r2SCAN gives VInF₃ (space group Pm3̄m) a largest spin moment on one atom of 2.413 μB.
MVS gives the Zn_Fe defect in NbFeNiGa (space group I4̄m2) (site fraction 1/8) (remark: doubtful) a largest spin moment on one atom of 2.362 μB.
PBEsol gives the C_O defect (site 2 of 4) in CaGa₄O₇ (space group C2/c) (7.14% C substitution) (remark: doubtful: two programs disagree under PBEsol) a largest spin moment on one atom of 1.048 μB.
r2SCAN+rVV10 gives NiGeO₃ (space group R3̄) a largest spin moment on one atom of 1.685 μB.
LDA+U gives SrVSi2O7 (space group P21/m) a largest spin moment on one atom of 1.042 μB.
r2SCAN gives UGeO4 (space group I41/a) a largest spin moment on one atom of 1.971 μB.
HSE06 predicts that Sr₂HfIrO₆ (space group C2/m) has a largest spin moment on one atom of 0.590 μB.
r2SCAN predicts that the Ti₂VO₆(100) surface (space group Pnnm) (7.0 Å thin film) has a largest spin moment on one atom of 0.785 μB.
HSE06 predicts that RbMnVBr₆ (space group P312) has a largest spin moment on one atom of 4.558 μB.
HSE12 predicts that alpha-TeVO₄ has a largest spin moment on one atom of 0.827 μB.
HSE06 predicts that the Cu_Ni defect in ilmenite-type NiTiO₃ (12.5% Cu substitution) (remark: not the ground state) has a largest spin moment on one atom of 1.713 μB.
HSE06 gives ZnMoF₆ (space group R3̄) a largest spin moment on one atom of 1.302 μB.
r2SCAN gives TlCrC₂O₆ (space group R3̄) a largest spin moment on one atom of 2.588 μB.
r2SCAN predicts that MgFeAlO₄ (space group Imma) has a largest spin moment on one atom of 4.059 μB.
MS-B86bl predicts that Sr4In8O15N (space group Pm) has a largest spin moment on one atom of 0.546 μB.
r2SCAN+rVV10 gives the Fe_Mg defect (4-fold site) in Mg₂Mo₃O₈ (space group P6₃mc) (site fraction 1/4) (remark: doubtful: this method may have relaxed the cell to another structure than the given one) a largest spin moment on one atom of 3.645 μB.
optPBE-vdW gives TiVO₄ (space group Pca2₁) a largest spin moment on one atom of 0.946 μB.
B3LYP gives the Ge_O defect (site 5 of 5) in beta-V₂O₅ (site fraction 1/20) (remark: doubtful: differences from other cells or methods may come from unequal k-meshes, smearings or other settings) a largest spin moment on one atom of 0.837 μB.
HSEsol predicts that 1T-VSe2 (space group P-3m1) has a largest spin moment on one atom of 1.312 μB.
r2SCAN predicts that the (010) surface of Ta2VO6 (space group C2/m) (3.7 Å film) has a largest spin moment on one atom of 2.217 μB.
r2SCAN gives cubic perovskite SrFeO3 (space group Pm-3m) a largest spin moment on one atom of 3.274 μB. As measured, it has an ordered moment of 2.7 μB (cubic perovskite, for Fe, 77 K, stoichiometric, helical order).
LDA gives a sheet of CrPS₃Te (space group C2/m) (2-layer stack) a largest spin moment on one atom of 2.611 μB.
r2SCAN predicts that Er₂O₂Se (space group P3̄m1) (remark: doubtful: the cell isn't fully relaxed) has a largest spin moment on one atom of 2.925 μB.
PBEsol gives the Cs₂NiBr₅(100) surface (space group I4mm) (7.5 Å thin film) a largest spin moment on one atom of 0.638 μB.
r2SCAN predicts that MgMn₂SnO₆ (space group R3) has a largest spin moment on one atom of 4.086 μB.
AM05+U gives Rb₂RhCo₂S₄ (space group Fmmm) a largest spin moment on one atom of 1.291 μB.
HSE12 gives the Mg₃MnO₄(100) surface (space group I4/mmm) (10.6 Å thin film) (remark: not the ground state) a largest spin moment on one atom of 4.405 μB.
HSE06 predicts that H substituting for O (site 2 of 2) in YBiV2O8 (space group I-4m2) (12.5% H) (remark: doubtful: differences from other cells or methods may come from unequal k-meshes, smearings or other settings) has a largest spin moment on one atom of 0.730 μB.
PBEsol gives Re substituting for Ge in ZrGeO4 (space group I41/a) (1 in 8) (remark: doubtful: two programs disagree under PBEsol) a largest spin moment on one atom of 0.469 μB.
HISS predicts that the SrCoTeO₅(010) surface (space group C2/c) (9.4 Å thin film) has a largest spin moment on one atom of 2.625 μB.
PBEsol gives the KSmF₄(001) surface (space group Pnma) (7.7 Å thin film) a largest spin moment on one atom of 4.859 μB.
r2SCAN gives the PrAlO₃(112̄0) surface (space group R3̄c) (5.3 Å thin film) a largest spin moment on one atom of 1.846 μB.